Computed values

At the r2SCAN+rVV10 level, VSbO4 (I41/amd) shows a formation enthalpy of -2.02 eV/atom.
At the r2SCAN level, CdIn2SnAs4 (I-42m) shows a theoretical density of 5.55 g cm⁻³, an E_hull (compound itself excluded from the hull) of 1 meV atom⁻¹, a cohesion energy of 2.87 eV/atom and a density of states at the Fermi level of 0.00 per eV per atom.
According to r2SCAN, Cs5Bi2 (Ibam) has a maximum local magnetic moment of 0.33 μB, a J_s of 0.03 T, an abs(P(E_F)) of 99 % and an energy of the lowest non-ferromagnetic order relative to the ferromagnetic state of 6 meV per magnetic atom.
At the the bands' velocities (r2SCAN, with PBEsol's spin-orbit correction) level, PtAg8 (I4/mmm) shows a bare plasma frequency from the r2SCAN functional, after any correction for spin-orbit effects of 6.41 eV.
According to r2SCAN+rVV10, MgHgCd2Se4 (I-42m) has a LTC in the direction of easiest heat flow at room temperature from the phonon Boltzmann equation at the r2SCAN level of 1.39 W/m·K.
At the r2SCAN level, Rh6In2Si (Fm-3m) shows a theoretical density of 10.34 g cm⁻³, an E_hull (compound itself excluded from the hull) of 170 meV atom⁻¹, a cohesion energy of 4.99 eV/atom and a density of states at the Fermi level of 0.90 per eV per atom.
According to r2SCAN, Hf2ZnN (Cmcm) has a formation enthalpy of -1.12 eV/atom.
According to r2SCAN, Pt2RhGe (Fmmm) has a formation enthalpy of -0.34 eV/atom.
At the r2SCAN level, Sr2Ca2P2O (I4/mmm) shows a formation enthalpy of -1.93 eV/atom.
At the r2SCAN+U level, La2FeAlO6 (P21/c) shows a magnetic moment per atom of 0.00 Bohr magnetons per atom.
At the r2SCAN, quasi-harmonic to first order level, Ca3VN3 (Cmcm) shows a mean linear thermal expansion coefficient at room temperature from r2SCAN of 10.9 ×10⁻⁶ K⁻¹, a mean linear CTE (300–1000 K, r2SCAN) of 12.1 ×10⁻⁶ K⁻¹, a mode-averaged Grüneisen parameter at room temperature calculated with the r²SCAN functional of 1.44 and a (∂P/∂T)_V at room temperature (r2SCAN) of 3.02 MPa/K.
At the r2SCAN+rVV10 level, Nb3Al2 (P4/mbm) shows a cell volume per atom of 17.0 Å^3/atom.
According to r2SCAN+rVV10, the (100) surface of GaPSe2S2 (C2) has an IP of 5.99 eV.
According to r2SCAN, Ca3Zn2Ge3 (Cmcm) has a shear modulus μ of 38 GPa and a modulus of elasticity of 91 GPa.
At the r2SCAN+rVV10 level, CuCdAlS3 (C222) shows a formation enthalpy of -0.89 eV/atom.
According to r2SCAN, SrLa2Mn6Ge6 (I4/mmm) has a shear modulus μ of 53 GPa and a modulus of elasticity of 127 GPa.
According to r2SCAN, with independent particles, Y3CBi (Pm-3m) has a k (film, λ = 365 nm) of 1.61 and an optical constant n of the film at a wavelength of 365 nm of 3.02.
According to r2SCAN+rVV10, K2ZnSnTe4 (I-42m) has a LTC in the direction of easiest heat flow at room temperature from the phonon Boltzmann equation at the r2SCAN level of 2.57 W/m·K.
At the r2SCAN+rVV10 level, Bi5CuS8 (C2) shows a cell volume per atom of 24.2 Å^3/atom.
According to r2SCAN, Mg2TeO5 (110) (Cmcm) has an IP of 7.09 eV.
At the r2SCAN level, Co7Ni2 (P-31m) shows a theoretical density of 9.17 g cm⁻³, an E_hull (compound itself excluded from the hull) of 31 meV atom⁻¹, a cohesion energy of 4.67 eV/atom and a density of states at the Fermi level of 0.88 per eV per atom.
At the strained cells' levels (r2SCAN, without spin-orbit coupling) level, BaCu2SnS4 (P3121) shows an electron deformation potential of 4.0 eV.
At the MPB, on r2SCAN with the gap of HSE06 level, cubic perovskite BaZrO3 shows a min. wavelength for anomalous dispersion (negative β_2) in a waveguide of 587 nm.
According to r2SCAN, Ti3PO2 (P-3m1) has a magnetic moment per atom of 0.00 Bohr magnetons per atom.